[PBEsol] Sr-substituted polar orthorhombic HfO₂ with Sr on 3.12% of cation sites and 1.56% of the O sites vacant to compensate it, (001) film, biaxial strain ε = +1%, one quasi-random cation arrangement in a Hf₃₁SrO₆₃ cell (remark: not checked against measurements): unit-cell edge length a = 5.292 Å, b-axis lattice parameter = 5.073 Å, c-axis length = 5.034 Å
[transition-state theory on r2SCAN+rVV10] Cu₂O(100) with bridging OH at an areal density of 5.6/nm², standing in for copper's native oxide, tricarbonyl(cycloheptatriene)molybdenum adsorbed, slab cell with a surface area of 1.43 nm² (remark: not checked against measurements): Arrhenius parameter E_a of molecular desorption at 250 °C = 0.86 eV, log10 A (s⁻¹), molecular desorption, 250 °C = 18.0, common logarithm of k_des in s⁻¹ for the molecularly adsorbed species leaving intact at 150 °C = 7.7, common logarithm of k_des in s⁻¹ for the molecularly adsorbed species leaving intact at 250 °C = 9.7, common logarithm of k_des in s⁻¹ for the molecularly adsorbed species leaving intact at 350 °C = 11.0, common logarithm of k_des in s⁻¹ for the molecularly adsorbed species leaving intact at 450 °C = 11.9
[RPBE//rev-vdW-DF2] surface reaction SiI₃N(C(CH₃)(NCH₃))(CH₃)(ads) → SiI₂N(C(CH₃)(NCH₃))(CH₃)(ads) + I(ads) on CoSi₂(111) with Si termination: E_a,app (from the gas-phase reactant) = 1.26 eV
[ωB97X-D3(BJ)] transition state of the gas-phase protolysis Ni(CH2CHCH2)Cp + N2H4 → Ni(NH2NH)Cp + CH3CHCH2, singlet-state reaction: r(Ni–C) for the bond being broken = 2.06 Å, Ni–C Mayer BO (bond being broken) = 0.93, r(H–N) for the bond being broken = 1.38 Å, H–N Mayer BO (bond being broken) = 0.35, forming Ni–N bond length = 1.87 Å, Mayer bond order of the forming Ni-N bond = 0.81
[LAK on r2SCAN geometries] amorphous gallium-zinc oxide (1:5 Ga:Zn), O atom (neighbours Ga at 1.85 Å (which has 3 O), Ga at 1.93 Å (5 O), Zn at 2.10 Å (4 O), Zn at 2.20 Å (4 O); 2.34 Å from the defect) at an O vacancy holding one H (charge 0; as H on metal; the missing O was bonded to 1 Ga and 3 Zn; nearest metals Ga at 1.7 Å, Zn at 2.1 Å, Zn at 2.1 Å, Zn at 2.5 Å and Ga at 3.2 Å) (remark: not checked against measurements; a learned potential made the glass; this form is never the stable one in HSE06): ¹⁷O isotropic hyperfine coupling constant = -61.3 MHz, principal ¹⁷O hyperfine coupling constant of smallest magnitude = -48.5 MHz, ¹⁷O hyperfine coupling A_yy (intermediate-magnitude principal value) = -48.6 MHz, ¹⁷O hyperfine principal value (largest in magnitude) = -86.8 MHz
[r2SCAN+rVV10] O₂ on hydroxylated monoclinic HfO₂(001) with 7.6 bridging OH per nm², 0.95 intact molecules per nm² (remark: not checked against measurements): E_slab+ads − E_slab − E_ads,free = -0.22 eV
[RPBE on rescaled rev-vdW-DF2 geometries] Sb substituting for one Si atom at a depth of 3.1 Å in Si-terminated C54 TiSi₂(111), shortest axis a, longest axis c (remark: the same calculation in rev-vdW-DF2 missed its lab check on pure metals; the clean surface is partly reconstructed): E_form(Sb_Si) with respect to SbH₃(g) − 3/2 H₂(g) and solid Si = 0.22 eV, segregation energy E_seg with respect to the same type of site at a depth of 4.4 Å (negative if this site is favoured) = -0.03 eV
[PBEsol] Co_3/θ-TaN(0001)-Ta (clean surface, Ta-terminated), lowest-energy flat-lying configuration (remark: its magnetic state differs between methods): shortest intracluster Co–Co distance = 2.79 Å, shortest interatomic distance to Ta in the surface = 2.38 Å, Q_Bader of the cluster = -1.69 e, net spin magnetization of the cluster by Hirshfeld partitioning = 0.1 μ_B, E_adh (vs. isolated cluster at its as-adsorbed geometry, positive if bound) = 13.71 eV
[optB88-vdW//rev-vdW-DF2] the reaction CF* → C* + F* on Rh(111) (remark: the same calculation in rev-vdW-DF2 missed its lab check): transition-state energy relative to the adsorbed reactant = 1.47 eV
[RPBE on rescaled r2SCAN geometries] Cu (Fm3̄m, No. 225), cleavage through a sheet of Ag on Cu sites in the (111) plane, silver sheet concentration 4.52/nm², equivalent to 1 in every 4 primitive planar cells, neutral supercell, split at an interlayer distance of 2.06 Å (remark: not checked against measurements): change in unrelaxed cleavage energy per Ag atom with respect to the pristine crystal = -0.36 eV, critical stress σ_c for rigid cleavage, estimated at the r²SCAN peak-stress opening = 15.5 GPa, relative change in cohesive strength vs. the pure crystal (estimated at the r2SCAN peak-stress separation) = -10.3 %
[LAK on r2SCAN geometries] amorphous oxide with a metal composition of In:Ga:Zn = 4:2:3, In atom (with a share of the trapped electrons; neighbours O at 2.09, 2.19, 2.26 and 2.32 Å; nearest metal Ga at 2.65 Å; 1.73 Å from the defect) at an O vacancy (charge 0; the missing O was bonded to 1 In and 2 Ga; nearest metals Ga at 1.5 Å, In at 1.7 Å, Ga at 2.9 Å, In at 3.0 Å and Zn at 3.2 Å) (remark: such values missed their lab check, which had only other elements; a learned potential made the glass): ¹¹⁵In quadrupole coupling C_Q (eQV_zz/h) = -356 MHz, asymmetry η_Q of the quadrupole coupling tensor = 0.04
[r2SCAN-D4//PBE0-D3(BJ)] gas-phase reaction In(vinyl)Cl2 → InHCl2 + C2H2 (remark: not checked against measurements): enthalpy of reaction at 298 K = 172.8 kJ mol⁻¹